DFT results

Sr2MgS3 in No. 164; PBEsol+D3(BJ); hole effective mass (harmonic mean over directions) 0.499 m0
CoPt2Al4 in R-3m; PBEsol (remark: doubtful: the average over energy may be far from the value at the Fermi level itself, and can even change the other way); density of electronic states g(E) within roughly 0.2 eV on either side of the Fermi level 0.184 states/eV per atom
Hf4C2AsTe in No. 187, Zr substitutional on Hf (Zr(Hf)) (site 1 of 2), 1 in 16; OFR2; density of electronic states g(E) within roughly 0.4 eV on either side of the Fermi level 0.318 states/eV per atom
Ba2AuP(11-20) surface in No. 160, 9.1 Å film; HISS+SOC; calculated min. direct gap 0.978 eV
Ir3CoSi2(1 1 0) surface in No. 26, 10.4 Å film; r2SCAN (remark: doubtful); WF 5.0 eV
Ba3Sr3BiSb2Cl3 in No. 8; r2SCAN; average volume per atom 38 Å^3/atom
SrMgZnSb2O8 in No. 143; PBEsol; average electron effective mass 0.41 m0
InAl5PAs5 in No. 156; PBEsol; calculated max. energy gap near E_F 0.991 eV; calculated energy gap between occupied and unoccupied states 0.991 eV
Ti4AuZnC2(11-20) surface in No. 187, 7.6 Å film; PET-OMAD-S (machine-learned potential); surface energy per unit area 2.3 J/m^2
KNaPdSe2 in No. 36, Al substitutional on Pd (Al(Pd)), 1 in 6; HSE06 (remark: doubtful: it includes the strain energy of another functional's geometry); energy of substitution 0.6 eV
Sc3Rh4Ga in No. 166, Pt substitutional on Rh (Pt(Rh)) (8-fold site), 1 in 16; r²SCAN+SOC; density of electronic states g(E) within roughly 0.4 eV on either side of the Fermi level 0.384 states/eV per atom
MgSc6SnN8 in P-42m, Si substituting for N (next to 1 Mg and 3 Sc), 1 in 16; HSE06 (remark: doubtful); calculated max. energy gap near E_F 0.887 eV